crystal & symmetry & theory & result \\
\hline
ordered La3SiTe1.5Se0.5 & C2/m, no. 12 & r2SCAN+rVV10 & average partial charge on lanthanum by Bader partitioning 1.55 e; average partial charge on silicon by Bader partitioning -1.93 e; average partial charge on tellurium by Bader partitioning -1.34 e; average partial charge on selenium by Bader partitioning -1.45 e \\
CaBi2O(BO3)2 & Pnma, no. 62 & r2SCAN+rVV10 & elastic constant C44 39.4 GPa; elastic constant C55 38.0 GPa; elastic constant C66 19.7 GPa \\
IrTe6I3 & R-3c, no. 167 & r2SCAN+rVV10 & electron effective mass for density of states calculations 0.67 mₑ; effective density of states in the conduction band at room temperature 1.4e+19 per cm³; CB1–CB2 separation 0.38 eV; effective mass (holes) 0.45 mₑ; valence band DOS mass 2.2 mₑ; valence band effective density of states Nv at room temperature 7.9e+19 per cm³ \\
SrMgAu & P-62m & r²SCAN & average partial charge on strontium by Bader partitioning 1.32 e; average partial charge on magnesium by Bader partitioning 1.17 e; average partial charge on gold by Bader partitioning -2.49 e \\